Crystal, Case, Theory, Remark, Result
elementary step CC(O)CO* + * → CCO* + CO* on Mo(111), -, rev-vdW-DF2, -, C-C distance in the transition state (breaking bond) 1.88 Å; magnitude of the transition state's imaginary frequency (rigid slab) 305 cm-1; net Bader charge on the adsorbate in the transition state -2.61 e; zero-point correction to the forward barrier -0.07 eV
elementary step CH3CH* + * → CH3* + CH* on Ru(0001), -, rev-vdW-DF2, -, C-C distance in the transition state (breaking bond) 1.93 Å; magnitude of the transition state's imaginary frequency (rigid slab) 511 cm-1; net Bader charge on the adsorbate in the transition state -0.46 e; zero-point correction to the forward barrier -0.04 eV
CCN* → CN* + C* on Rh(211), -, rev-vdW-DF2, -, C-C distance in the transition state (breaking bond) 1.98 Å; magnitude of the transition state's imaginary frequency (rigid slab) 276 cm-1; net Bader charge on the adsorbate in the transition state -0.98 e; zero-point correction to the forward barrier -0.05 eV
reaction C2* → 2 C* on Si-terminated IrSi(011) (axes b < a < c), -, rev-vdW-DF2, "a lower path, on which other bonds change too, may exist", C-C distance in the transition state (breaking bond) 2.38 Å; magnitude of the transition state's imaginary frequency (rigid slab) 304 cm-1; net Bader charge on the adsorbate in the transition state -0.64 e; zero-point correction to the forward barrier -0.08 eV
CCHCHC* → CHCHC* + C* on Al-terminated γ-TiAl(110), -, rev-vdW-DF2, -, C-C distance in the transition state (breaking bond) 2.21 Å; magnitude of the transition state's imaginary frequency (rigid slab) 388 cm-1; net Bader charge on the adsorbate in the transition state -4.31 e; zero-point correction to the forward barrier -0.06 eV
the reaction CH2C* → CH2* + C* on Ni/Si-terminated NiSi(010) (axes b < a < c), -, rev-vdW-DF2, -, C-C distance in the transition state (breaking bond) 2.31 Å; magnitude of the transition state's imaginary frequency (rigid slab) 301 cm-1; net Bader charge on the adsorbate in the transition state -2.35 e; zero-point correction to the forward barrier -0.09 eV
CHCHCHCHCH* → CHCHCHCH* + CH* on hex. MoSi2(10-11) (Si-term.), -, rev-vdW-DF2, -, C-C distance in the transition state (breaking bond) 2.00 Å; magnitude of the transition state's imaginary frequency (rigid slab) 418 cm-1; net Bader charge on the adsorbate in the transition state -3.05 e; zero-point correction to the forward barrier -0.09 eV
the reaction CCHCHCHCCHO* → CCHCHCHC* + HCO* on Ir(211), -, rev-vdW-DF2, -, C-C distance in the transition state (breaking bond) 1.82 Å; magnitude of the transition state's imaginary frequency (rigid slab) 352 cm-1; net Bader charge on the adsorbate in the transition state -0.73 e; zero-point correction to the forward barrier -0.02 eV
the reaction cyclo[C(CH)CCCHCH]* → CHCCHCHCC* on Si-terminated PtSi(011) (axes b < a < c), -, rev-vdW-DF2, -, C-C distance in the transition state (breaking bond) 1.91 Å; magnitude of the transition state's imaginary frequency (rigid slab) 419 cm-1; net Bader charge on the adsorbate in the transition state -1.57 e; zero-point correction to the forward barrier -0.10 eV
the reaction C2H2* → 2 CH* on Si-terminated NiSi2(111), -, rev-vdW-DF2, a much lower path may exist, C-C distance in the transition state (breaking bond) 2.46 Å; magnitude of the transition state's imaginary frequency (rigid slab) 195 cm-1; net Bader charge on the adsorbate in the transition state -2.39 e; zero-point correction to the forward barrier -0.12 eV
elementary step CH3CH* + * → CH3* + CH* on Cu(111), -, rev-vdW-DF2, -, C-C distance in the transition state (breaking bond) 2.23 Å; magnitude of the transition state's imaginary frequency (rigid slab) 245 cm-1; net Bader charge on the adsorbate in the transition state -0.54 e; zero-point correction to the forward barrier -0.05 eV
CHCCH* → CHC* + CH* on Si-terminated CoSi2(111), -, rev-vdW-DF2, -, C-C distance in the transition state (breaking bond) 2.43 Å; magnitude of the transition state's imaginary frequency (rigid slab) 210 cm-1; net Bader charge on the adsorbate in the transition state -2.46 e; zero-point correction to the forward barrier -0.08 eV
reaction C2H2* → 2 CH* on Mo/N-terminated β-Mo2N(001), -, rev-vdW-DF2, -, C-C distance in the transition state (breaking bond) 1.88 Å; magnitude of the transition state's imaginary frequency (rigid slab) 372 cm-1; net Bader charge on the adsorbate in the transition state -1.16 e; zero-point correction to the forward barrier -0.04 eV
splitting of a C6 chain into CCCC and C2 (all adsorbed) on the silicon-terminated (10-12) face of TaSi2, chain-C6: a chain of bare carbon atoms, rev-vdW-DF2, -, C-C distance in the transition state (breaking bond) 2.21 Å; magnitude of the transition state's imaginary frequency (rigid slab) 240 cm-1; net Bader charge on the adsorbate in the transition state -5.94 e; zero-point correction to the forward barrier -0.09 eV
CCCC* → CCC* + C* step on the tetragonal WSi2(112) surface with Si termination, -, rev-vdW-DF2, "the surface itself rearranges; the barrier may be too low, as DFT didn't follow the whole path; the barrier may be far too high, as the path may not begin at the reactant's lowest pose", C-C distance in the transition state (breaking bond) 2.17 Å; magnitude of the transition state's imaginary frequency (rigid slab) 151 cm-1; net Bader charge on the adsorbate in the transition state -4.06 e; zero-point correction to the forward barrier -0.09 eV
elementary step CCHCHCCHC* + * → CCHCHC* + CHC* on Co(0001), -, rev-vdW-DF2, "the saddle has no imaginary mode on a rigid slab; the barrier may be too low, as DFT didn't follow the whole path", C-C distance in the transition state (breaking bond) 2.04 Å; net Bader charge on the adsorbate in the transition state -1.66 e; zero-point correction to the forward barrier -0.08 eV
"surface reaction C4(star, ad) → CCC(ad) + C(ad) on the Al-terminated RuAl(100) slab", star-C4: three bare carbon atoms around a fourth, rev-vdW-DF2, -, C-C distance in the transition state (breaking bond) 1.92 Å; magnitude of the transition state's imaginary frequency (rigid slab) 249 cm-1; net Bader charge on the adsorbate in the transition state -4.71 e; zero-point correction to the forward barrier -0.06 eV
the reaction chain-C6* → 2 CCC* on Ni-terminated δ-Ni2Si(100) (axes b < a < c), chain-C6: a chain of bare carbon atoms, rev-vdW-DF2, the surface itself rearranges; a much lower path may exist, C-C distance in the transition state (breaking bond) 1.79 Å; magnitude of the transition state's imaginary frequency (rigid slab) 404 cm-1; net Bader charge on the adsorbate in the transition state -2.65 e; zero-point correction to the forward barrier -0.04 eV
splitting of CH3C(CH)CH2* into CH3CCH2* + CH* on the mixed nitrogen/titanium-terminated TiN(100) surface, -, rev-vdW-DF2, -, C-C distance in the transition state (breaking bond) 2.12 Å; magnitude of the transition state's imaginary frequency (rigid slab) 234 cm-1; net Bader charge on the adsorbate in the transition state -0.37 e; zero-point correction to the forward barrier -0.02 eV
the reaction CH3C(C)CH* → CH3CC* + CH* on Al/Sc-terminated Al3Sc(111), -, rev-vdW-DF2, -, C-C distance in the transition state (breaking bond) 2.27 Å; magnitude of the transition state's imaginary frequency (rigid slab) 92 cm-1; net Bader charge on the adsorbate in the transition state -2.83 e; zero-point correction to the forward barrier -0.06 eV
elementary step CH3C(O)2CHC(CH3)O* + * → CH3C(CH)O* + CH3C(O)O* on Ni(111), -, rev-vdW-DF2, -, C-C distance in the transition state (breaking bond) 1.89 Å; magnitude of the transition state's imaginary frequency (rigid slab) 328 cm-1; net Bader charge on the adsorbate in the transition state -1.53 e; zero-point correction to the forward barrier -0.06 eV
splitting of chemisorbed or physisorbed CCCCC into CCC* + C2* on aluminum-terminated θ-CuAl2(001), -, rev-vdW-DF2, the surface itself rearranges, C-C distance in the transition state (breaking bond) 2.26 Å; magnitude of the transition state's imaginary frequency (rigid slab) 272 cm-1; net Bader charge on the adsorbate in the transition state -4.71 e; zero-point correction to the forward barrier -0.04 eV
the reaction CHC* → CH* + C* on Si-terminated C54-TiSi2(111), -, rev-vdW-DF2, the surface itself rearranges, C-C distance in the transition state (breaking bond) 2.11 Å; magnitude of the transition state's imaginary frequency (rigid slab) 258 cm-1; net Bader charge on the adsorbate in the transition state -3.26 e; zero-point correction to the forward barrier -0.05 eV
elementary step CCCHCO* + * → CHCO* + C2* on W(110), -, rev-vdW-DF2, -, C-C distance in the transition state (breaking bond) 1.78 Å; magnitude of the transition state's imaginary frequency (rigid slab) 311 cm-1; net Bader charge on the adsorbate in the transition state -2.62 e; zero-point correction to the forward barrier -0.06 eV